## a shorted capacitor of monoclinic (P21/c) ZrO2 (001) between Rh(110) electrodes, 8 cation planes thick, clamped to the polar phase's lattice, twofold axis a along the polar phase's long axis, fcc Rh strained to fit the film, abrupt single-domain model
LDA on r2SCAN+rVV10 geometries results
remark: not checked against measurements
energy relative to the same capacitor with a polar film: -30 meV per formula unit
part of the energy relative to the polar capacitor that comes from the two interfaces and the field: 0.07 J/m²

## (001)-oriented monoclinic P21/c Hf₀.₅Zr₀.₅O₂ between two N-ended TiN(111) electrodes, short-circuited, 8 cation planes thick, ordered alloy, clamped to the polar phase's lattice, twofold axis a along the polar phase's long axis, rock-salt TiN strained to fit the film, abrupt single-domain model
RPBE on r2SCAN+rVV10 geometries results
remark: not checked against measurements; an electrode reconstructed; an electrode reconstructed in the reference capacitor
energy relative to the same capacitor with a polar film: -158 meV per formula unit
part of the energy relative to the polar capacitor that comes from the two interfaces and the field: -0.82 J/m²